First-principles data

formula & system & theory & remark & result \\
\hline
N on O's site in amorphous In-Ga-Zn oxide (In:Ga:Zn = 1:1:4) & at an O site originally bonded to Ga at 1.84 Å, Ga at 1.88 Å, Zn at 2.02 Å, Zn at 2.25 Å, Fermi level at the conduction band minimum, against ½N2 and ½O2 & HSE06 (relaxed in HSE06) & a learned potential made the glass; not checked against measurements, and a related check on crystals missed; one site in one model & formation energy in charge state +1 5.07 eV; formation energy in charge state 0 4.65 eV \\
BBB on Si-terminated CoSi$_2$(111) & - & RPBE//rev-vdW-DF2 & the same calculation in rev-vdW-DF2 missed its lab check; a pose that displaces a surface atom is lower & formation energy referenced to gas-phase BH$_3$ and H$_2$ -0.66 eV \\
COOH adsorbed on the Al/Ir-terminated IrAl(110) surface & - & optB88-vdW//rev-vdW-DF2 & the same calculation in rev-vdW-DF2 missed its lab check & formation energy relative to H$_2$O(g), CH$_4$(g) and H$_2$(g) 0.73 eV \\
cyclo[CCCHCHCH] adsorbed on Al-terminated γ-TiAl(110) & - & r2SCAN+rVV10//rev-vdW-DF2 & the same calculation in rev-vdW-DF2 missed its lab check; the slab's lower magnetic state isn't used & formation energy referenced to gas-phase CH$_4$ and H$_2$ 6.14 eV \\
SiC on Si-terminated NiSi$_2$(111) & - & optB88-vdW//rev-vdW-DF2 & the same calculation in rev-vdW-DF2 missed its lab check & formation energy relative to CH$_4$(g), SiH$_4$(g) and H$_2$(g) 2.87 eV \\
Ru(Me-amd)(CO) adsorbed on Ru(10-15) & Me-amd: N,N'-dimethylacetamidinate & optB88-vdW//rev-vdW-DF2 & the same calculation in rev-vdW-DF2 missed its lab check & formation energy relative to Ru(s), CH$_4$(g), NH$_3$(g), H$_2$O(g) and H$_2$(g) 3.06 eV \\
missing O atom near the SiO$_2$-on-Si$_3$N$_4$ interface & 0.4 Å into the amorphous Si$_3$N$_4$ from interface 2, site bonded to 2 Si, E$_F$ at the VBM of amorphous Si$_3$N$_4$, vs. O$_2$ molecules & r2SCAN & one site in one model; not checked against measurements & defect formation energy in charge state +2 6.12 eV; defect formation energy in charge state +1 6.41 eV; defect formation energy in charge state 0 5.93 eV \\
CHC on N-terminated ε-TaN(10-11) & - & RPBE//rev-vdW-DF2 & the same calculation in rev-vdW-DF2 missed its lab check & formation energy referenced to gas-phase CH$_4$ and H$_2$ 2.59 eV \\
MoCp(CO)2 adsorbed on Mo(111) & - & r2SCAN+rVV10//rev-vdW-DF2 & the same calculation in rev-vdW-DF2 missed its lab check & formation energy ΔE$_f$ with respect to solid molybdenum and gaseous CH$_4$, H$_2$O and H$_2$ 6.18 eV \\
atomic Al adsorbed on Al/Sc-terminated Al3Sc(111) precovered with 16.4 Al per nm² & 1.16 nm² surface supercell & optB88-vdW//rev-vdW-DF2 & the same calculation in rev-vdW-DF2 missed its lab check on clean surfaces; the surface itself rearranges; the layer rearranges into a lower form than its reference; an adsorbed state may be short-lived & E$_f$ vs. bulk Al 0.28 eV; weakening of adsorption relative to the clean surface (positive if weaker) 0.30 eV \\
interstitial F in amorphous Ga2O3 & at a site where it rests at charge -1 as a fluoride ion, with F bonded to Ga at 1.95 Å, Ga at 1.98 Å, Fermi level at the conduction band minimum, against ½F2 & HISS & a learned potential made the glass; not checked against measurements; one site in one model & formation energy in charge state -1 -4.50 eV \\
interstitial chlorine in amorphous gallium zinc oxide (Ga:Zn = 1:2) & at a site where it relaxes in charge state -1 to a chloride ion with Cl–Zn bond lengths of 2.34, 2.39 and 2.55 Å, Fermi level at the CBM, relative to ½Cl$_2$ & r2SCAN & a learned potential made the glass; not checked against measurements; one site in one model & formation energy in charge state -1 -1.34 eV \\
interstitially incorporated N$_2$ molecule in amorphous indium-zinc oxide (In:Zn molar ratio of 2:1) & relative to N$_2$ gas with E$_F$ at the conduction band minimum, for a void-adjacent site whose q = 0 configuration is molecular N$_2$ with neither N metal-bound & DD-PBE0 & a learned potential made the glass; not checked against measurements; without dispersion; one site in one model & formation energy in charge state 0 0.75 eV \\
CH$_2$C on (010)-oriented ScSi with a mixed Sc/Si terminating layer (crystal axes chosen so that c < a < b) & - & rev-vdW-DF2 & this method missed its lab check & formation energy referenced to gas-phase CH$_4$ and H$_2$ 2.44 eV \\
Hf(N(CH$_3$)$_2$)2 adsorbed on Hf/N-terminated HfN(100) & - & rev-vdW-DF2 & this method missed its lab check; the program warned about an electronic state & formation energy ΔE$_f$ with respect to solid hafnium and gaseous CH$_4$, NH$_3$ and H$_2$ 1.30 eV \\
oxygen monovacancy in the near-interface region of HfO$_2$/SiO$_2$ on (001) Si$_{0.75}$Ge$_{0.25}$ under Si-matched in-plane strain & 2.2 Å into the amorphous SiO2 from interface 1, the upper (001) face of Si0.75Ge0.25 against SiO2, at a site bonded to 2 Si, Fermi level at the VBM of Si0.75Ge0.25, against O2 molecules & HSE06 & one site in one model; not converged with the cell's size; not checked against measurements & defect formation energy in charge state +2 7.80 eV; defect formation energy in charge state +1 6.60 eV \\
V_O near the Al$_2$O$_3$/4H-SiC(0001) interface & 3.4 Å into the amorphous Al2O3 from interface 1, the Si face, (0001), of 4H-SiC against Al2O3, at a site bonded to 3 Al, Fermi level at the VBM of 4H-SiC, against O2 molecules & r2SCAN & one site in one model; not checked against measurements & defect formation energy in charge state 0 7.03 eV \\
low-density amorphous InGaZnO$_4$ (mass density 4.75 g/cm³) containing an F_i defect & site where it relaxes to a fluoride ion in the -1 charge state, d(F–Ga) = 2.05 Å, d(F–In) = 2.24, 2.31 Å, E$_F$ = E$_C$, μ_F = ½E(F$_2$) & DD-PBE0 & a learned potential made the glass; not checked against measurements; one site in one model & formation energy in charge state -1 -4.01 eV \\
N* on Rh(111) with 5.0 pre-adsorbed CH$_3$C* per nm² & 1.01 nm² surface supercell & rev-vdW-DF2 & this method missed its lab check on clean surfaces & formation energy referenced to gas-phase NH$_3$ and H$_2$ 0.54 eV; weakening of adsorption relative to the clean surface (positive if weaker) 0.19 eV \\
interstitially incorporated O$_2$ molecule in amorphous indium-gallium oxide (In:Ga molar ratio of 1:1) & site next to a void, relaxing at q = 0 to triplet O$_2$ with no O–metal bonds, Fermi level at the CBM, referenced to gas-phase O$_2$ & DD-PBE0 & a learned potential made the glass; not checked against measurements, and a related check on crystals missed; without dispersion; one site in one model & formation energy in charge state 0 1.26 eV; formation energy in charge state -1 0.30 eV; formation energy in charge state -2 -0.60 eV \\
SiCl$_2$N(CH$_3$)$_2$ on the silicon-terminated (021) surface of C49-phase TiSi$_2$ (lattice parameters a < c < b) & - & rev-vdW-DF2 & this method missed its lab check & ΔE$_f$ (references: CH$_4$(g), NH$_3$(g), SiH$_4$(g), HCl(g), H$_2$(g)) -1.35 eV \\
AlH2Cp adsorbed on Al/Rh-terminated RhAl(110) & - & optB88-vdW//rev-vdW-DF2 & the same calculation in rev-vdW-DF2 missed its lab check; some starts fell apart, so it may be short-lived & formation energy (against AlH2Cp(g)) -3.03 eV; E$_{form}$ (ref. Al(s), CH$_4$(g), H$_2$(g)) 3.38 eV \\
V_N center near the BN (hexagonal)/MoS$_2$ (monolayer) interface & 1.8 Å into the h-BN from interface 1, at a site bonded to 3 B, Fermi level at the VBM of monolayer MoS2, against N2 molecules & HISS & one site in one model; not converged with the cell's size; not checked against measurements & defect formation energy in charge state +1 5.42 eV \\
atomic Si adsorbate/Ni(111) system & - & optB88-vdW//rev-vdW-DF2 & the same calculation in rev-vdW-DF2 missed its lab check & formation energy referenced to gas-phase SiH$_4$ and H$_2$ -0.77 eV \\